Calculated properties

Formula; Symmetry; Method; Result
LiCm(CO3)2; C2/c; r2SCAN shifted to the HSE06 gap; "refractive index extrapolated to infinite wavelength 1.73; electronic dielectric constant 2.99; n(589 nm) 1.74; zero-frequency electronic birefringence Δn(0) 0.143; birefringence Δn at 589 nm 0.148; reciprocal dispersive power 66"
MnSbO2(PO4); Pbcn; r2SCAN+U shifted to the HSE06 gap; "refractive index extrapolated to infinite wavelength 1.86; electronic dielectric constant 3.47; n(589 nm) 1.89; zero-frequency electronic birefringence Δn(0) 0.010; birefringence Δn at 589 nm 0.011; reciprocal dispersive power 41"
ScInTe3; Cmc21; r2SCAN+rVV10 shifted to the HSE06 gap; "refractive index extrapolated to infinite wavelength 3.07; electronic dielectric constant 9.45; n(589 nm) 3.87; zero-frequency electronic birefringence Δn(0) 0.325; birefringence Δn at 589 nm 0.740; E_onset (direct absorption, α = 1/μm) 1.69 eV"
Cs2P3; Fmmm; r2SCAN+rVV10 shifted to the HSE06 gap; "refractive index extrapolated to infinite wavelength 2.43; electronic dielectric constant 5.93; n(589 nm) 3.38; zero-frequency electronic birefringence Δn(0) 0.553; birefringence Δn at 589 nm 1.874; E_onset (direct absorption, α = 1/μm) 1.83 eV"
Rb2HfSi2O7; P21/m; r2SCAN shifted to the HSE06 gap; "refractive index extrapolated to infinite wavelength 1.69; electronic dielectric constant 2.85; n(589 nm) 1.70; zero-frequency electronic birefringence Δn(0) 0.037; birefringence Δn at 589 nm 0.040; reciprocal dispersive power 61"
YCdInCl6; P-31c; r2SCAN+rVV10 shifted to the HSE06 gap; "refractive index extrapolated to infinite wavelength 1.84; electronic dielectric constant 3.40; n(589 nm) 1.90; zero-frequency electronic birefringence Δn(0) 0.004; birefringence Δn at 589 nm 0.003; reciprocal dispersive power 22"
Ag2Mo3O9(SeO3); P21/c; r2SCAN shifted to the HSE06 gap; "refractive index extrapolated to infinite wavelength 2.26; electronic dielectric constant 5.10; n(589 nm) 2.40; zero-frequency electronic birefringence Δn(0) 0.228; birefringence Δn at 589 nm 0.344; reciprocal dispersive power 8.9"
Mg3VCl8; R-3m; r2SCAN+U+rVV10 shifted to the HSE06 gap; "refractive index extrapolated to infinite wavelength 1.73; electronic dielectric constant 2.99; n(589 nm) 1.75; zero-frequency electronic birefringence Δn(0) 0.033; birefringence Δn at 589 nm 0.035; reciprocal dispersive power 52"
Sr11Ge4N6; P4/nbm; r2SCAN shifted to the HSE06 gap; "refractive index extrapolated to infinite wavelength 3.31; electronic dielectric constant 11.0; n(589 nm) 2.57; zero-frequency electronic birefringence Δn(0) 0.050; birefringence Δn at 589 nm 0.175; E_onset (direct absorption, α = 1/μm) 0.75 eV"
EuB2H6; C2/m; r2SCAN shifted to the HSE06 gap; "refractive index extrapolated to infinite wavelength 1.95; electronic dielectric constant 3.81; n(589 nm) 2.02; zero-frequency electronic birefringence Δn(0) 0.073; birefringence Δn at 589 nm 0.099; reciprocal dispersive power 16"
Ba2P6O17; P21/c; r2SCAN shifted to the HSE06 gap; "refractive index extrapolated to infinite wavelength 1.48; electronic dielectric constant 2.20; n(589 nm) 1.49; zero-frequency electronic birefringence Δn(0) 0.036; birefringence Δn at 589 nm 0.037; reciprocal dispersive power 76"
SrLa2Se4; Pnma; r2SCAN+rVV10 shifted to the HSE06 gap; "refractive index extrapolated to infinite wavelength 2.53; electronic dielectric constant 6.41; n(589 nm) 2.75; zero-frequency electronic birefringence Δn(0) 0.006; birefringence Δn at 589 nm 0.026; E_onset (direct absorption, α = 1/μm) 2.78 eV"
NaBa3NbS6; R-3c; r2SCAN+rVV10 shifted to the HSE06 gap; "refractive index extrapolated to infinite wavelength 2.61; electronic dielectric constant 6.80; n(589 nm) 3.39; zero-frequency electronic birefringence Δn(0) 0.046; birefringence Δn at 589 nm 0.131; E_onset (direct absorption, α = 1/μm) 1.84 eV"
KTl2PO4; Pmn21; r2SCAN+rVV10 shifted to the HSE06 gap; "refractive index extrapolated to infinite wavelength 1.98; electronic dielectric constant 3.93; n(589 nm) 2.07; zero-frequency electronic birefringence Δn(0) 0.073; birefringence Δn at 589 nm 0.098; E_onset (direct absorption, α = 1/μm) 3.04 eV"
AgMoO2(PO4); P21/c; r2SCAN shifted to the HSE06 gap; "refractive index extrapolated to infinite wavelength 2.08; electronic dielectric constant 4.31; n(589 nm) 2.16; zero-frequency electronic birefringence Δn(0) 0.186; birefringence Δn at 589 nm 0.219; reciprocal dispersive power 16"
BaGaAs; P3m1; r2SCAN+rVV10 shifted to the HSE06 gap; "refractive index extrapolated to infinite wavelength 4.19; electronic dielectric constant 17.5; n(589 nm) 3.70; zero-frequency electronic birefringence Δn(0) 0.583; birefringence Δn at 589 nm 0.229; E_onset (direct absorption, α = 1/μm) 0.96 eV"
Rb2Ti(IO3)6; R-3; r2SCAN shifted to the HSE06 gap; "refractive index extrapolated to infinite wavelength 2.01; electronic dielectric constant 4.05; n(589 nm) 2.08; zero-frequency electronic birefringence Δn(0) 0.053; birefringence Δn at 589 nm 0.048; reciprocal dispersive power 21"
TiGeF6; Fm-3m; r2SCAN+U shifted to the HSE06 gap; "refractive index extrapolated to infinite wavelength 1.63; electronic dielectric constant 2.65; n(589 nm) 1.66; reciprocal dispersive power 26; E_onset (direct absorption, α = 1/μm) 4.31 eV; theoretical onset energy in excess of the band gap E_g 0.24 eV"
Tb2GeTaN5; Cmc21; r2SCAN shifted to the HSE06 gap; "refractive index extrapolated to infinite wavelength 2.85; electronic dielectric constant 8.09; n(589 nm) 3.07; zero-frequency electronic birefringence Δn(0) 0.272; birefringence Δn at 589 nm 0.237; E_onset (direct absorption, α = 1/μm) 1.58 eV"
Sr3MgSb2O9; P-3m1; r2SCAN shifted to the HSE06 gap; "refractive index extrapolated to infinite wavelength 1.88; electronic dielectric constant 3.53; n(589 nm) 1.91; zero-frequency electronic birefringence Δn(0) 0.013; birefringence Δn at 589 nm 0.016; reciprocal dispersive power 37"
Cu2MnTe2; F-43m; r2SCAN shifted to the HSE06 gap; "refractive index extrapolated to infinite wavelength 3.38; electronic dielectric constant 11.4; n(589 nm) 3.81; E_onset (direct absorption, α = 1/μm) 1.55 eV; theoretical onset energy in excess of the band gap E_g 0.03 eV; E_onset (direct absorption, α = 10/μm) 1.79 eV"
reznitskyite (CaMgVO4F); -; r2SCAN shifted to the HSE06 gap; "refractive index extrapolated to infinite wavelength 1.85; electronic dielectric constant 3.42; n(589 nm) 1.89; zero-frequency electronic birefringence Δn(0) 0.049; birefringence Δn at 589 nm 0.051; reciprocal dispersive power 33"
NaCaIrH6; F-43m; r2SCAN shifted to the HSE06 gap; "refractive index extrapolated to infinite wavelength 1.94; electronic dielectric constant 3.77; n(589 nm) 1.98; reciprocal dispersive power 32; E_onset (direct absorption, α = 1/μm) 5.31 eV; theoretical onset energy in excess of the band gap E_g 0.49 eV"
Rb2Mg2BiSb; P4mm; r2SCAN shifted to the HSE06 gap + spin-orbit coupling; "refractive index extrapolated to infinite wavelength 2.84; electronic dielectric constant 8.05; n(589 nm) 3.52; zero-frequency electronic birefringence Δn(0) 0.135; birefringence Δn at 589 nm 0.229; E_onset (direct absorption, α = 1/μm) 1.30 eV"
C3H7N9O; P21/c; r2SCAN+rVV10 shifted to the HSE06 gap; "refractive index extrapolated to infinite wavelength 1.76; electronic dielectric constant 3.08; n(589 nm) 1.80; zero-frequency electronic birefringence Δn(0) 0.441; birefringence Δn at 589 nm 0.510; reciprocal dispersive power 20"
PbCu2O2; C2/c; r2SCAN shifted to the HSE06 gap; "refractive index extrapolated to infinite wavelength 2.67; electronic dielectric constant 7.12; n(589 nm) 2.99; zero-frequency electronic birefringence Δn(0) 0.118; birefringence Δn at 589 nm 0.194; E_onset (direct absorption, α = 1/μm) 2.40 eV"
Fr5O6At; C2/m; r2SCAN+rVV10 shifted to the HSE06 gap; "refractive index extrapolated to infinite wavelength 1.92; electronic dielectric constant 3.67; n(589 nm) 1.99; zero-frequency electronic birefringence Δn(0) 0.031; birefringence Δn at 589 nm 0.039; E_onset (direct absorption, α = 1/μm) 2.86 eV"
Bi4B6O15; C2/c; r2SCAN shifted to the HSE06 gap; "refractive index extrapolated to infinite wavelength 2.12; electronic dielectric constant 4.48; n(589 nm) 2.17; zero-frequency electronic birefringence Δn(0) 0.015; birefringence Δn at 589 nm 0.018; reciprocal dispersive power 30"
Bi3AlO6; Cmc21; r2SCAN shifted to the HSE06 gap; "refractive index extrapolated to infinite wavelength 2.31; electronic dielectric constant 5.33; n(589 nm) 2.41; zero-frequency electronic birefringence Δn(0) 0.027; birefringence Δn at 589 nm 0.031; reciprocal dispersive power 18"
NdPaN2Se; I4mm; r2SCAN shifted to the HSE06 gap; "refractive index extrapolated to infinite wavelength 2.86; electronic dielectric constant 8.18; n(589 nm) 3.14; zero-frequency electronic birefringence Δn(0) 0.221; birefringence Δn at 589 nm 0.290; E_onset (direct absorption, α = 1/μm) 2.63 eV"
Cs2ReBr4Cl2; C2/m; r2SCAN+rVV10 shifted to the HSE06 gap; "refractive index extrapolated to infinite wavelength 1.94; electronic dielectric constant 3.77; n(589 nm) 2.02; zero-frequency electronic birefringence Δn(0) 0.082; birefringence Δn at 589 nm 0.110; reciprocal dispersive power 13"
Mg3Nb2O8; C2/m; r2SCAN shifted to the HSE06 gap; "refractive index extrapolated to infinite wavelength 1.91; electronic dielectric constant 3.65; n(589 nm) 1.94; zero-frequency electronic birefringence Δn(0) 0.044; birefringence Δn at 589 nm 0.046; reciprocal dispersive power 41"